DFT results

Task: estimate the r2SCAN+rVV10 result for the etch step H2O2(g) → H2O (near the surface, with no covalent bond to it) + O (on a further Si and a further Si), with the surface's Si-Si parted (the first reaction of H2O2 near the Si-Si dimer bond of (*Si)2(*SiH)SiH; biaxially strained by -2%) on Si(100)-(2×1), with one H on each dimer atom (1.14 nm² cell).
Answer: ΔE_ZPE, adsorbed reactant to TS -0.04 eV, zero-point energy correction to the TS energy with respect to the isolated reactants -0.02 eV, ΔZPE for reactant adsorption 0.03 eV and ZPE(product) − ZPE(separated reactants) 0.01 eV

Task: estimate the r2SCAN+rVV10 result for the reaction PH3(g) + Cl* → PH2* + HCl(g) (exchange with a surface group; the two bonds swap partners) at a surface Ge atom on Cl-covered Ge(110) (1.36 nm² cell) (remark: includes the strain of a crowded layer).
Answer: change in activation energy on including ZPE, with the adsorbed state as the initial state 0.01 eV, ZPE correction to the transition state energy, referenced to the separated reactants 0.03 eV, zero-point correction to E_ads before reaction 0.02 eV and zero-point energy correction to the reaction energy from the separated reactants to the separated products -0.01 eV

Task: estimate the r2SCAN+rVV10 result for the reaction B-N-H* + AlMe3 → B-N-AlMe2* + CH4 (next cycle's ligand exchange; following N-H* + BCl3 → N-BCl2* + HCl and then N-BCl2* + NH3 → N-BCl(NH2)* + HCl and then N-BCl(NH2)* + NH3 → N-B(NH2)2* + HCl; the grafted B is bonded to one NH of the surface) on (0001) surface of β-Si3N4 covered with NH2 (6.0 nm⁻²) and NH (6.0 nm⁻²) (1.50 nm² cell).
Answer: change in zero-point energy from the adsorbed initial state to the transition state -0.13 eV, ZPE correction to the TS energy (relative to separated reactants) -0.02 eV, zero-point correction to the adsorption energy of the unreacted molecule 0.11 eV and zero-point energy correction to the reaction energy (separated reactants to separated products) 0.06 eV

Task: estimate the r2SCAN+rVV10 result for the reaction O-Al(OH)(OiPr)* + H2O → O-Al(OH)2* + iPrOH (co-reactant's ligand exchange; following O-H* + AlMe2(OiPr) → O-AlMe(OiPr)* + CH4 and then O-AlMe(OiPr)* + H2O → O-Al(OH)(OiPr)* + CH4; the grafted Al is bonded to one O and one OH of the surface) on α-cristobalite SiO2(101) with a single-silanol density of 4.9 nm⁻² (1.63 nm² cell).
Answer: change in zero-point energy from the adsorbed initial state to the transition state -0.12 eV, ZPE correction to the TS energy (relative to separated reactants) -0.03 eV, zero-point correction to the adsorption energy of the unreacted molecule 0.09 eV and zero-point energy correction to the reaction energy (separated reactants to separated products) 0.07 eV

Task: estimate the r2SCAN+rVV10 result for the etch step *Sn + *OH + HBr(g) → *Sn-Br + H2O(g) (HBr turning OH into H2O) on hydroxylated rutile SnO2(110), with 4.7 terminal OH and 4.7 bridging OH per nm² (1.29 nm² cell) (remark: may be too low, as electrons may enter the slab's coarsely sampled conduction band; sensitive to the slab's thickness; the saddle covers only a later part of the step).
Answer: zero-point correction to the activation barrier (from the start of the path) 0.03 eV

Q: What does r2SCAN+rVV10 give for the reaction PHC(CH3)3* → PC(CH3)3* + H* (decomposition of an adsorbed fragment; the group's H moves to a surface Ge atom that is three or more bonds from its site, and its P atom bonds to a surface Si atom that is two bonds from its site) at the two atoms of one dimer (Si-PHC(CH3)3 and Si-H) on otherwise clean Si0.5Ge0.5(001)(2×1) of an unrelaxed epilayer lattice-locked to silicon, −2.0% biaxial strain (2.36 nm² cell) (remark: one random arrangement of the alloy)?
A: The change in activation barrier due to zero-point energy is -0.10 eV and the ΔE_ZPE of the reaction is -0.02 eV.

Task: estimate the r2SCAN+rVV10 result for the reaction WF5* → WF4* + F* (further dissociation; following WF6 → WF5* + F*; the grafted W is bonded to three O of the surface) on adsorbate-free α-Al2O3(0001) surface (1.37 nm² cell) (remark: the starting surface has a lower form).
Answer: change in activation barrier due to zero-point energy -0.01 eV and ΔE_ZPE of the reaction -0.01 eV